Calculations on the gas-phase ligand exchange between Hf(N(CH₃)₂)4 and Si₂H₆ yielding Hf(N(CH₃)₂)3(SiH₃) and SiH₃N(CH₃)₂ with PW6B95-D3(BJ)//ωB97X-D3(BJ) (remark: not checked against measurements) yield a molar reaction enthalpy Δ_rH at T = 298 K of 31.8 kJ mol⁻¹.
With PBEsol ΔSCF on r²SCAN geometries, we obtain for an Al atom occupying a Zr lattice site next to an Y atom occupying a Zr lattice site in ordered Hf₀.₅Zr₀.₅O₂ (space group Pc, monoclinic) (polar orthorhombic phase, Hf and Zr in alternate (001) planes, charge 0, atom: Y with 7 O at 2.19 to 2.37 Å, part of the defect) (remark: such values missed their lab check, which had only other elements) an Y 3d core-level binding energy shift relative to substitutional Y on the Hf site in charge state -1 of 0.31 eV.
Calculations on an F atom (bonded to Si; one of 2 alike) of intact adsorbed SiF2 on clean (010)-oriented NiSi surface (Pnma convention, b shorter than a and c) (surface coverage 0.89 nm⁻²) with RPBE ΔSCF on r²SCAN+rVV10 geometries (remark: its lab check passed, but had no case like this; the thin slab distorts; the surface is metastable, as it has a lower form; at best metastable, as a reacted form is lower) yield an E_B(F 1s) (E_F = 0, calibrated to one experimental line) of 685.56 eV.
Calculations on N diffusion along the coherent interface of Rh(111) with Ru(0001) (matched at 1:1 surface cells, rotated by 0°, Ru strained by -0.6% and -0.6%) with RPBE (remark: the same calculation in r2SCAN missed its lab check; an idealized interface) yield a ΔE for moving the solute from its most stable bulk Rh site to the segregation site (negative = downhill) of -0.13 eV.
Calculations on the reaction RuCl4* → RuCl3* + Cl* on Ru(0001) precovered with 15.7 Zn per nm² (1.02 nm² cell) with harmonic transition-state theory on RPBE//rev-vdW-DF2 (remark: may be too fast, as any rise to the separated fragments isn't counted) yield a log10 k_f(200 °C) in s⁻¹ of 8.4, a log10 k_f(300 °C) in s⁻¹ of 9.3, a log10 k_f(400 °C) in s⁻¹ of 10.0 and a base-10 logarithm of the reactive sticking coefficient at 300 °C of 0.0.
With DFT (PBEsol), we obtain for an α-In2Se3-type monolayer of Al2Se3 (in a form that is polar, but stacked as AbBaC, on its own relaxed lattice) (remark: not checked against measurements) an energy difference ΔE with respect to the polar phase of 2.25 meV per 5-atom cell.
Calculations on a Si vacancy defect next to the H interstitial in zinc blende Si₀.₅Ge₀.₅ (ordered compound, not a random alloy, M_tot(q = -1) = 2 μB, M_tot(q = -2) = 1 μB) with r2SCAN meta-GGA (remark: the spin is unsure; this method missed its lab check) yield an ε(1−/2−) − E_v of 0.66 eV and an E_c − ε(1−/2−) of 0.12 eV.
With optB88-vdW//rev-vdW-DF2, we obtain for *Mo(CH₂CHCHCH₂)₃ → *Mo(CH₂CHCHCH₂)₂(CH₂CHCCH₂) + *H on CO*-precovered Mo(110), 9.1 CO* nm⁻² (in-plane cell area 1.75 nm²) (remark: the same calculation in rev-vdW-DF2 missed its lab check on clean surfaces' barriers; the program warned about an electronic state; includes a transfer of charge that depends on the cell, and is probably overstated) an energy barrier for the surface reaction from the adsorbed initial state of 1.55 eV.
With PBEsol on HSE06 geometries, we obtain for Ba on Hf's site next to F on O's site in monoclinic HfO2 (space group P21/c) (charge 0, spin 1/2, on the O site with 3 Hf at a mean 2.08 Å, about C1 symmetry, nucleus: Ba with 1 F at 2.40 Å and 7 O at 2.40 to 3.25 Å, part of the defect, 4.43 Å from the atom with the most spin) (remark: this charge is never the stable one) a ¹³⁷Ba quadrupole coupling constant C_Q of -112 MHz and an integrated spin magnetization in the atom's Voronoi volume of 0.027 electrons.
Calculations on an H on metal at an O vacancy holding one H (charge -1; with two electrons trapped on metals) in a-InZnO (In:Zn = 1:1) with LAK on r²SCAN geometries (remark: such values missed their lab check, which had only other elements; a learned potential made the glass; most sites may ionize in a larger cell; some sites aren't minima in HSE06; most sites are probably less stable than at charge +1) yield a ²H nuclear quadrupole coupling constant C_Q (mean absolute value, 18 sites) of 0.058 MHz, a ²H quadrupole coupling e²qQ/h (C_Q), smallest magnitude among 18 sites of 0.034 MHz, a maximum magnitude of the ²H quadrupolar coupling constant C_Q over 18 sites of 0.076 MHz, a spread (1 s.d.) in the absolute value of the nuclear quadrupole coupling constant C_Q of ²H among 18 sites of 0.014 MHz, a mean absolute value of C_Q(H-2) over the 3 sites bonded to 2 In of 0.067 MHz and a ²H quadrupole coupling constant magnitude C_Q averaged over the 4 sites where the ²H bonds to 1 In and 1 Zn of 0.060 MHz.
With PBEsol on r²SCAN geometries, we obtain for vacancy-mediated Si diffusion in NbC (space group Fm-3m, cubic) (substituting for Nb, as a complex with a vacant Nb site) (remark: not checked against measurements; the ideal crystal is unstable in this method) a vacancy–solute binding energy, positive for attraction of 0.01 eV.
Calculations on the O interstitial in Nb₂N (space group P-31m, trigonal) (lowest-energy site, O coordinated by 6 Nb and 2 N, O from H₂O with H₂ as by-product) with r²SCAN+rVV10 on rescaled r²SCAN geometries (remark: not checked against measurements) yield a solution energy E_sol excluding zero-point energy of -0.36 eV and an impurity solution energy after r2SCAN zero-point correction of -0.58 eV.
Calculations on a Re atom occupying a Si lattice site in 4H-SiC (space group P6₃mc, hexagonal) (4H polytype, charge +2, spin 1/2, on the quasi-cubic site of Si, about C1 symmetry, nucleus: Si with 4 C at 1.87 to 1.92 Å, 3.17 Å from the atom with the most spin) with DD-PBE0 on HSE06 geometries yield an integrated spin magnetization in the atom's Voronoi volume of 0.025 electrons.
With r2SCAN meta-GGA, we obtain for S in place of Mo at the coincidence heterointerface of tetragonal MoSi₂(110) and O-terminated trigonal α-quartz SiO₂(0001) (1 solute per 1.59 nm², 9:7 surface unit cell match, twist angle 19°, SiO₂ strain 4.4% and 4%) (remark: this method missed its lab check; an idealized interface, with no sites tried inside the SiO2; the partner has distorted; the conductor would break within itself first; the fracture surfaces are metastable; the bare oxygen-rich face may have a lower form) a change in Griffith work of interfacial separation per solute atom (Rice-Wang, negative if embrittling), solute on the MoSi₂ fracture surface of -1.23 eV and a W_sep(segregated) − W_sep(clean) per unit area, solute on the MoSi₂ fracture surface of -0.12 J/m2.
Calculations on magnesium and zirconium co-doped AlN, hexagonal BN-like polymorph with planarity enforced, 8.33% and 8.33% of cation sites respectively (Al₄₀Mg₄Zr₄N₄₈ SQS supercell, one configuration, coherent with wurtzite (0001) at +2% biaxial strain) with r²SCAN+rVV10 yield an effective coordination number of N of 3.9 and a mean bond length of nitrogen atoms of 1.904 Å.
Calculations on MoO₂Br₂* → MoO₂Br* + Br* on Si-terminated Mo₃Si(110) with 8.9 Si/nm² preadsorbed (in-plane cell area 1.35 nm²) with harmonic transition-state theory on RPBE//rev-vdW-DF2 (remark: may be too fast, as any rise to the separated fragments isn't counted) yield a log10 k_f(200 °C) in s⁻¹ of 11.8, a log10 k_f(300 °C) in s⁻¹ of 12.0, a log10 k_f(400 °C) in s⁻¹ of 12.1 and a base-10 logarithm of the reactive sticking coefficient at 300 °C of 0.0.
Calculations on an ordered monolayer of the phosphonic acid C2H7O3P (R-PO(OH)2 → RPO3H* + H*, R = ethyl, H* on a surface anion) on pristine (10-10) surface of wurtzite ZnO (areal density 3.98 nm⁻², 2-molecule supercell) with optB88-vdW on rev-vdW-DF2 geometries (remark: this kind of calculation missed its lab check; such changes were mostly too negative; a proton has passed between the heads, so the equation gives their average form) yield a vacuum level shift ΔE_vac on coating, excluding band bending of -0.25 eV.
With HSE06-D3(BJ)//r²SCAN+rVV10, we obtain for the reaction Si(acac)4* + 4 H* (on O) → Si vacancy holding 4 H + Si(acac)4(g) at a top Si atom (originally bonded to 4 O) on amorphous SiO2 with 1.4 free OH per nm² (1.45 nm² cell) (remark: not checked against measurements; a state may be metastable; another Si also takes a fifth neighbour, which the equation doesn't show; one patch of a glass that a learned potential made; the site is in a strained three-membered ring; the surface is metastable, as it has a lower form) an energy required for desorption of the etch product of 2.76 eV.
With PBEsol ΔSCF on HSE06 geometries, we obtain for an O atom (bonded to 2 Si at 1.62 to 1.68 Å with an angle of 161°; 3.4 Å from the defect's centre; 1.8 Å into the amorphous SiO2 from the interface) at a Ge dangling bond (backed by two Ge and one Si) (charge -1; 0.1 Å into the Si0.25Ge0.75 from the interface) in a stack of SiO2 on relaxed Si0.25Ge0.75(001) (remark: atoms' shifts narrowly missed their lab check; one small model of the interface; the alloy is an ordered stand-in) an O 1s BE shift (reference: mean peak position inside the amorphous SiO₂, defect absent) of -1.11 eV, an initial-state part of ΔE_B(O 1s) w.r.t. the mean E_B of interior sites in amorphous SiO₂ with the defect absent of -0.38 eV and a final-state term in ΔE_B(O 1s), taking the interior mean of the defect-free amorphous SiO₂ as zero of -0.73 eV.
Calculations on a Zn atom (bonded to 4 O; 2.58 Å from the defect) at an O vacancy (charge +2; the missing O was bonded to 2 In and 2 Zn; nearest metals Zn at 1.8 Å, In at 2.6 Å, Zn at 2.6 Å, In at 2.7 Å and In at 3.4 Å) in amorphous phase of In-Ga-Zn-O with 2:1:3 cation stoichiometry with r2SCAN meta-GGA (remark: not checked against measurements; a learned potential made the glass; includes a lasting rearrangement of the glass; without the cell's charged background, about 0.2 eV higher per unit of positive charge; with the core hole its sign may differ) yield a Zn 1s XPS binding energy shift (initial-state approximation) referenced to the mean of all Zn sites in the defect-free film of -0.33 eV and a ΔE_B(Zn 1s, initial state) with respect to the same site in the defect-free cell of -0.22 eV.
Calculations on selenium-doped SiGe (F-43m) with a dopant concentration of 3.7×10²⁰ atoms/cm³ (1.56% of the silicon replaced) (ordered alloy, neutral dopants in a periodic supercell, undoped r2SCAN lattice parameters, -43m site symmetry, without SOC) with HSE06 on r²SCAN geometries (remark: not checked against measurements; its carriers are neither clearly free nor bound; the conduction band edge is ill-defined) yield a shift with doping of the lowest-lying state of the split conduction band minimum (CBM) of -0.300 eV, a spectral weight carried by the lowest level arising from the conduction-band-edge splitting of 26 %, a shift with doping of the next-to-lowest level of the split conduction band minimum (CBM) of 0.024 eV, a spectral weight of the first excited sublevel of the split conduction band minimum (CBM) of 54 %, a doping-induced shift of the third-lowest sublevel of the split conduction band edge of 0.154 eV and a spectral weight of the third-lowest component of the split conduction band edge of 19 %.
Calculations on substitutional vanadium next to a monovacancy in alpha-W (in the energetically most favorable arrangement on its migration route) with DFT (PBEsol) (remark: a rival form or path lies close; this method missed its lab check) yield a relaxation volume ΔV_rel of -8.0 Å^3.
Calculations on a C atom (in C2H5O; bonded to 2 H, O and C) of reacted EtOH (split into C2H5O (on Al) and H (on O)) on clean surface of Al₂O₃ in the amorphous phase (surface coverage 0.90 nm⁻²) with r²SCAN on r²SCAN+rVV10 geometries (remark: one small patch, and a learned potential made the glass; other products may be lower) yield a ground-state Bader charge of C of 0.59 e, a QTAIM charge of C in the presence of the core hole, including the hole's charge of -0.52 e and a gain in QTAIM electron population of the adsorbate due to the core hole (exaggerates the charge transfer) of 0.10.
With r2SCAN meta-GGA, we obtain for Al on Ge's site next to F on O's site in alpha-quartz GeO2 (space group P3121) (charge 0, atom: Al with 3 O at 1.70 to 1.72 Å and 1 F at 1.87 Å, part of the defect) a ground-state Bader charge of Al of 2.50 e.
With r²SCAN+rVV10, we obtain for the reaction Ga(HCOO)2* + F* → GaF(HCOO)2(g) at the added Ga atom (originally bonded to 6 F) on GaF3(01-12) with one added GaF3 unit (2.01 nm² cell) (remark: not checked against measurements; a state may be metastable) an energy required for desorption of the etch product of 3.65 eV.
With LAK on r²SCAN geometries, we obtain for an In atom (bonded to 6 O at 2.10 to 2.37 Å) in amorphous In-Ga-Zn oxide (In:Ga:Zn = 4:1:1) (defect-free, quenched sample 6) (remark: such values missed their lab check, which had only other elements; a learned potential made the glass) a ¹¹⁵In nuclear quadrupole coupling constant (C_Q) of 209 MHz.
Calculations on a 5-atom Sn cluster on monolayer 1T-PtSe2 (lowest form found, unreacted with the surface) with r²SCAN+rVV10 (remark: this method missed its lab check) yield an average adatom–adatom binding energy per atom of the cluster, isolated-adatom reference (positive = attractive) of 1.09 eV, a binding energy per atom relative to free atoms (positive = bound) of 2.72 eV and a fragmentation energy into adsorbed clusters of 3 and 2 atoms of 1.77 eV.
Calculations on an Ag atom occupying a Ga lattice site in beta-Ga₂O₃ (charge -1, spin 1/2, on the Ga site with 6 O at a mean 2.00 Å, about C1 symmetry, nucleus: Ga with 6 O at 1.95 to 2.10 Å, 3.14 Å from the atom with the most spin) with r²SCAN on HSE06 geometries (remark: the isotropic part lacks core polarization; in a test radical the isotropic part was over 25% off the all-electron value) yield an isotropic hf interaction constant a of ⁶⁹Ga of -22.7 MHz and a b(⁶⁹Ga) (axial hf term, A∥ = a + 2b) of -0.21 MHz.
Calculations on Pt on Ti's site in rutile TiO2 (space group P42/mnm) (net spin 2 μB at charge +2 and 1 μB at charge +1) with HSE06 hybrid DFT (remark: the spin is unsure; depends on the cell's size; the host also self-traps holes; such barriers missed their lab check, and real ones can be far lower) yield a classical hole trapping barrier from configuration-coordinate potential energy curves, defect charge +1 before capture of 0.02 eV and a hole capture barrier from Marcus theory (initial charge state +1) of 0.03 eV.
With G0W0@ωB97X-D3(BJ)//ωB97X-D3(BJ), we obtain for gaseous Se(OH)2 (name: dihydroxoselenium) (remark: not checked against measurements) a negative of the energy of occupied level 8 relative to vacuum, counted from the highest, degenerate levels grouped of 22.4 eV, a negative of the energy of occupied level 9 relative to vacuum, counted from the highest, degenerate levels grouped of 31.5 eV and a negative of the energy of occupied level 10 relative to vacuum, counted from the highest, degenerate levels grouped of 32.3 eV.
Calculations on the elementary step SiH₃CH₃* → SiH₂CH₃* + H* on the Si termination of CoSi₂(111) at 9.9 nm⁻² Cl precoverage (in-plane cell area 1.12 nm²) with harmonic transition-state theory on rev-vdW-DF2 (remark: this method missed its lab check on clean surfaces' barriers; the layer has a lower arrangement that the search missed; the surface itself rearranges; the layer rearranges into a higher form than its reference, and a lower one may exist; may include a further rebuilding of the surface) yield a decadic logarithm of the reactive sticking coefficient at 300 °C in the absence of blocking by the layer of -21.9.
Calculations on a Si vacancy near the interface of nitrided SiO2 on Si(110) (depth 2.7 Å in Si (interface 1), site coordinated by 4 Si) with TASK (remark: one site in one model; one charge is only metastable; a nearby site is lower; a lower state of another sort isn't counted; the defect moves or rebonds away from this site; includes a wider rearrangement of the stack; its rebonding leaves an atom further out short of a bond; the same calculation in HSE06 missed its lab check) yield a thermodynamic transition level ε(0/-2) relative to the Si valence band maximum of 1.11 eV.